We ran PET-MAD-S 1.6 (machine-learned potential) on tetragonal Nb2IrPd (space group P4/mmm) and found that its elastic stiffness c44 is 102.4 GPa, its ν_H is 0.323, its longitudinal wave velocity of the polycrystalline aggregate is 5.072 km s⁻¹, its polycrystalline transverse sound velocity is 2.592 km s⁻¹ and its Debye characteristic temperature from elastic data is 342.5 K.
We ran r2SCAN+rVV10 on Pb substituting for In in Zr5In2Sn (space group I4/mcm) (1 in 8) and found that its density of states N(E) averaged over approximately E_F ± 0.4 eV is 1.024 states/eV per atom.
When Cd_{In} (site 1 of 2) in rhombohedral In4GaAl3Sb8 (space group R3m) (site fraction 1/8) is calculated with DFT-PBEsol, the substitutional energy is 0.44 eV.
When Vac_{Ir}^{×} in tetragonal IrPd3 (space group I4/mmm) (in the iridium-rich limit, using a cell of 32 atoms) is calculated with PET-OMAD-S (machine-learned potential), the E_f is 0.65 eV.